DFT results

Formula	Case	Functional	Remark	Result
hydroxylated α-cristobalite SiO$_{2}$(101) (single silanols, 4.9 OH/nm²)	reaction O-SiH2(NHtBu)* + H2O2 → O-SiH(NHtBu)(OH)* + H2O (oxidant's insertion; following O-H* + SiH2(NHtBu)2 → O-SiH2(NHtBu)* + tBuNH2; the grafted Si is bonded to one O of the surface), computational cell spanning 1.63 nm^2	HSE06-D3(BJ)//r²SCAN+rVV10 with a ωB97M-V cluster correction	not checked against measurements	adsorption energy before reaction (negative if bound) -0.73 eV; reaction energy (from the separated reactants to the separated products) -4.80 eV; reaction energy (from the separated reactants to the adsorbed products, before desorption) -5.53 eV; desorption energy of the gaseous product 0.74 eV
stepped silicon (001)-(2×1) surface, rebonded SB edge structure, all other surface sites capped by H	reaction SbH3(g) → SbH2* + H* (dissociative adsorption) at the two atoms of the upper terrace's last dimer (bare Si and bare Si), 4.73 nm² simulation cell	r²SCAN+rVV10	not checked against measurements	adsorption energy before reaction (negative if bound) -0.33 eV; reaction energy (from the separated reactants to the product) -2.62 eV
hydroxylated α-Al2O3(0001), with 15.3 bridging OH per nm²	reaction O-SiHCl2* + H2O → O-SiHCl(OH)* + HCl (co-reactant's ligand exchange; following O-H* + SiHCl3 → O-SiHCl2* + HCl; the grafted Si is bonded to one O of the surface), 1.37 nm² cell	rev-vdW-DF2//r²SCAN+rVV10	not checked against measurements	adsorption energy before reaction (negative if bound) -0.65 eV; reaction energy (from the separated reactants to the separated products) -0.10 eV; reaction energy (from the separated reactants to the separated products, at the best site found) -0.25 eV; reaction energy (from the separated reactants to the adsorbed products, before desorption) -0.32 eV; desorption energy of the gaseous product 0.22 eV
H-covered Ge(110) with one adatom bound to each topmost Ge	etch step (*Ge)(*GeH)2Ge• + Cl2(g) → (*Ge)(*GeH)2GeCl + Cl(g) (the dangling bond taking Cl from Cl2), lateral cell size: 1.36 nm²	RPBE//r²SCAN+rVV10	not checked against measurements; without the halogen atom's spin-orbit coupling	adsorption energy before reaction (negative if bound) 0.05 eV